We ran harmonic transition-state theory on RPBE//rev-vdW-DF2 on H2* + Cl* → HCl* + H* on the mixed silicon–titanium-terminated (0001) surface of Ti5Si3 (remark: the program warned about an electronic state; only an estimate, as no saddle converged) and found that its log10 of the forward rate constant in s⁻¹ (200 °C, per site at unit coverages) is -1.5, its log10 of the forward rate constant in s⁻¹ (300 °C, per site at unit coverages) is 1.0, its log10 of the forward rate constant in s⁻¹ (400 °C, per site at unit coverages) is 2.7 and its log10 of the backward rate constant in s⁻¹ (300 °C, per site at unit coverages) is 10.5.
We ran optB88-vdW//rev-vdW-DF2 on the elementary step CCHCHC* + * → CHCHC* + C* on Rh(100) (remark: not checked against measurements) and found that its reaction energy (each species adsorbed separately) is 0.11 eV.
We ran r2SCAN ΔSCF on r2SCAN+rVV10 geometries on a surface Pt atom (bonded to 9 Pt, and to 2 C of the adsorbate; 0.1 Å above the adsorbate-free surface's top heavy atom; one of 2 alike) beside intact adsorbed pyridine on pristine Pt(111) (adsorbed at an areal density of 0.94/nm²) (remark: its lab check passed, but had no case like this) and found that its core-level Pt 4f7/2 binding energy (from the Fermi level, calibrated to one measured line) is 71.62 eV, its core-level Pt 4f7/2 binding-energy shift (relative to the substrate's own line) is 0.55 eV, its initial-state part of the Pt 4f7/2 shift (relative to the substrate's own line) is 0.22 eV and its final-state (screening) part of the Pt 4f7/2 shift (relative to the substrate's own line) is 0.33 eV.
When a vacancy of Al next to a vacancy of N in wurtzite AlN (P63mc) (net spin 0 μB at charge +2 and 1 μB at charge +1) is calculated with r²SCAN (remark: the spin is unsure; may be a broken-symmetry spin state; such barriers missed their lab check, and real ones can be far lower), the classical capture barrier from the configuration-coordinate curves (hole capture at charge +1) is 0.02 eV and the Marcus capture barrier (hole capture at charge +1) is 0.01 eV.
When Na incorporated on the Al sublattice in corundum (alumina) (charge +1, spin 3/2, about C3 symmetry, nucleus: Na with 6 O at 2.12 to 2.23 Å, part of the defect, 2.12 Å from the atom with the most spin) is calculated with r2SCAN on HSE06 geometries (remark: the ground state is unsure; the isotropic part lacks core polarization), the isotropic ²³Na hyperfine coupling a is 2.92 MHz and the axial ²³Na hyperfine coupling b (A∥ = a + 2b) is -0.54 MHz.
When Te-doped InSb (F-43m, 4.5×10²⁰ cm⁻³, 3.12% of Sb sites substituted) (periodically repeated neutral impurity, at the pure host's r2SCAN+rVV10 lattice constants, SOC not included) is calculated with r²SCAN (remark: not checked against measurements), the number of free electrons per dopant is 1.
When a freestanding (10-10)-oriented α-Ga2O3 (corundum structure, R-3c) film 3 cation layers thick (orientation given in the axes of a 5.0 × 5.0 × 13.4 Å cell, both faces clean) is calculated with one-shot HSE06 on r2SCAN+rVV10 orbitals and geometries (remark: not checked against measurements; the film left that phase as it relaxed, and what it became depends on the search), the excess energy per surface area (mean of both faces, relative to the crystal) is 1.136 J/m² and the energy relative to the bulk β (C2/m) phase is 864.9 meV per cation.
When the ligand transfer F* + NbCl5 → Cl* + NbFCl4, which hands Cl to a top Zn atom (originally bonded to 5 F) on (110) surface of ZnF2 (lateral cell area of 1.65 nm²) is calculated with HSE06-D3(BJ)//r2SCAN+rVV10 (remark: not checked against measurements; the product has a lower form), the reaction energy (from the separated reactants to the separated products) is 0.06 eV and the desorption energy of the gaseous product is 1.70 eV.